We ran BEEF-vdW on monoclinic C7H3IN4 [P21, #4] (under 1.5 GPa) and found that its calculated direct band gap is 2.539 eV. When LaYAl2O6 [Imm2] is calculated with PBE0@PBE, the calculated direct band gap is 6.803 eV. We ran rVV10 on monoclinic C4O2Se4 [P21/c, #14] (constrained to the C4O2S4 lattice) and found that its calculated direct band gap is 2.124 eV. We ran HSE12s on monoclinic ordered GeSe0.25Te0.75 [Pm, #6] (uniaxial [100] strain of +1.6%) and found that its calculated direct band gap is 0.626 eV. When MgB2GeO6 [R-3] is calculated with DFT-LDA, the calculated direct band gap is 4.606 eV. When trigonal Ge2SnS2Te [P3m1, #156] is calculated with LC-ωPBE, the calculated direct band gap is 3.895 eV. We ran DD-r²SCANH+SOC on orthorhombic Pb2CdS2Se [Imm2, #44] ([001]–[100] shear strain: +0.75%) and found that its calculated direct band gap is 1.072 eV. We ran PBEsol+D3(BJ) on triclinic C6F8O4 [P-1, #2] and found that its calculated direct band gap is 3.099 eV. When rhombohedral titanium nitride bromide (TiNBr) [R-3m, #166] (+1.5% biaxial strain in (0001), no Poisson relaxation) is calculated with evGW0@r²SCAN, the calculated direct band gap is 2.673 eV. We ran DD-PBE0 on Sr2MgH6 [P-3m1] (-1% uniaxial strain along [11-20]) and found that its calculated direct band gap is 4.545 eV. We ran N12 on triclinic C4H5IN2O [P-1, #2] (-4.5% biaxial strain in (010), no Poisson relaxation) and found that its calculated direct band gap is 3.647 eV. We ran RS-DDH on triclinic C22H12S4 [P-1, #2] (under 3 GPa) and found that its calculated direct band gap is 2.580 eV. When PbSn4Te5 [C2/m] is calculated with GGA-PBEsol (remark: doubtful: the gap is so narrow that the bands may be crossed or inverted), the calculated direct band gap is 0.141 eV. When monoclinic Sr2HfPtO6 [C2/m, #12] (under 20 GPa) is calculated with GGA-PBEsol, the calculated direct band gap is 2.143 eV. When rhombohedral Rb2CaSe2O8 [R-3m, #166] is calculated with DSH, the calculated direct band gap is 8.603 eV. When orthorhombic diantimony trisulfide (Sb2S3) [Fddd, #70] is calculated with mBEEF, the calculated direct band gap is 0.403 eV. When Sb2S3 (Pnma) is measured, the smallest direct gap is 1.72 eV (single crystal, optical absorption).